Computed values

Compound, Space group, Case, Theory, Remark, Result
cubic Bi₃Ga₅O₁₂, Ia3̄d, "Sn replacing Bi (Sn_Bi), defect formation energy minimized over growth conditions", r2SCAN with HSE06 band edges, -, ΔEf(q = +1) with the Fermi energy at the VBM -0.44 eV
triclinic Na₄MnNp₃N₈, P1̄, -, r2SCAN shifted to the HSE06 gap, -, direct optical absorption coefficient α at λ = 589 nm 15 per μm
rhombohedral Bi₂Sb₂S₃, R3̄m, -, HSE06 + spin-orbit coupling, -, "thermopower S (undoped, c direction, 300 K) 0 μV K⁻¹"
Y2(CO3)3, I213, interstitial O, HSE06, -, acceptor ionization energy (0/−) 3.95 eV; acceptor level (0/−) below Ec 3.78 eV
Ca2HfIr4Ge3, P-4m2, -, r²SCAN, -, electric field gradient (EFG) Vzz at hafnium nuclei 1.63 ×10²¹ V/m²
NbPdAu2, P4/mmm, -, r²SCAN, -, electric field gradient (EFG) Vzz at gold nuclei -11.3 ×10²¹ V/m²; quadrupole asymmetry parameter for gold 0.00; magnitude of e²qQ/h at the Au site 149 MHz; highest nuclear quadrupole resonance frequency of gold 74.4 MHz
h-BN, P63/mmc, C on N's site next to a vacancy of N, r²SCAN, C_N–v_N(0) is lower with its parts further apart, donor level (+/0) above Ev 0.69 eV
MnRh6SiAs3, P-6m2, -, r2SCAN + spin-orbit coupling, -, m_orb(Mn) for M ∥ c 0.010 μ_B; orbital moment μL of Mn for spins parallel to the a axis 0.015 μ_B
modified spinel Mg₂SiO₄, -, "F replacing O (F_O), 4e (0, 0.25, 0.78), under optimal growth conditions for forming this defect", r2SCAN with HSE06 band edges, -, ΔHf (EF = E_VBM + Eg/2) -0.07 eV
hexagonal Ba₃Sr₂Sb₃, P6₃/mcm, -, r2SCAN+rVV10, -, conduction-band effective mass parallel to the ab plane 0.41 m_e; electron effective mass along [001] 0.28 m_e
cubic MgNbCoIr, F4̄3m, -, r2SCAN + spin-orbit coupling, -, m_orb(Co) for M ∥ c 0.045 μ_B; m_orb(Ir) for M ∥ c 0.028 μ_B; orbital moment μL of Co for spins parallel to the a axis 0.041 μ_B; orbital moment μL of Ir for spins parallel to the a axis 0.015 μ_B
Y3ONS2, C2/m, "O on S's site, site 4i at 0.22 0 0.15, in the growth that favours it most", r2SCAN with HSE06 band edges, -, ΔHf (EF = E_VBM + Eg/2) 1.36 eV
cubic ordered BaZr₀.₅Ti₀.₅O₃, Fm3̄m, "Ti on the Zr site (Ti_Zr), defect formation energy minimized over growth conditions", r2SCAN with HSE06 band edges, further charges may be stable, ΔEf(q = 0) with the Fermi energy at the VBM 0.24 eV
tetragonal Ti₂Pt₂GaSb, I4̄2d, -, HSE06 + spin-orbit coupling, -, undoped electrical conductivity over relaxation time at 600 K 2.6e-05 ×10¹⁸ per Ω m s
interface between Fe (110) and LaScO₃ (010), -, -, r2SCAN+rVV10, this method failed a lab check: a work of adhesion's change between two substrates, work of separation 1.52 J m-2; interfacial work of adhesion (bounded above by 2γ of the metal) 1.52 J m-2; Young's contact angle 118 degrees
orthorhombic La₃Au₂Zn, Cmmm, -, r²SCAN, -, electric field gradient (EFG) Vzz at gold nuclei -5.83 ×10²¹ V/m²; quadrupole asymmetry parameter for gold 0.57; magnitude of e²qQ/h at the Au site 77.1 MHz; highest nuclear quadrupole resonance frequency of gold 40.6 MHz
LaH₂/GaN (0001̄) metal-semiconductor junction, -, -, r2SCAN with HSE06 band edges, this method failed its lab check, Schottky barrier to the conduction band 0.20 eV; Schottky barrier to the valence band 2.96 eV
triclinic InCrF₃, P1̄, -, r2SCAN + spin-orbit coupling, -, Cr orbital moment for magnetization along [1 0.29 −0.33] -0.030 μ_B; Cr orbital moment for magnetization along [0.46 −0.31 1] -0.019 μ_B
monoclinic Pd₆AuBi₃, C2/m, -, r²SCAN, -, electric field gradient (EFG) Vzz at gold nuclei -24.1 ×10²¹ V/m²; quadrupole asymmetry parameter for gold 0.76; magnitude of e²qQ/h at the Au site 319 MHz; highest nuclear quadrupole resonance frequency of gold 174 MHz
hexagonal Ti₄HgGaN₂, P6̄m2, -, r²SCAN, -, electric field gradient (EFG) Vzz at mercury nuclei -46.7 ×10²¹ V/m²; quadrupole asymmetry parameter for mercury 0.00; magnitude of e²qQ/h at the Hg site 437 MHz; highest nuclear quadrupole resonance frequency of mercury 219 MHz
monoclinic Pb₂UCl₈, C2/m, -, r2SCAN+rVV10 shifted to the HSE06 gap, -, theoretical absorption threshold measured from the band-gap energy 0.16 eV; maximum theoretical PV efficiency for a 0.5-micrometer-thick absorber (direct absorption only) 0.8 %
a-Sb₀.₂₉Se₀.₇₁, -, -, r2SCAN+rVV10, -, density (d) 4.902 g/cm³; mean coordination 2.330; mean bond length 2.562 Å
monoclinic AgMo(SO₄)₂, C2/m, -, r2SCAN+U, -, total magnetic moment per atom 0.00 μ_B/atom
monoclinic Ti₃Ni₂Pt, P2/m, -, r²SCAN, -, electric field gradient (EFG) Vzz at platinum nuclei -7.56 ×10²¹ V/m²; quadrupole asymmetry parameter for platinum 0.87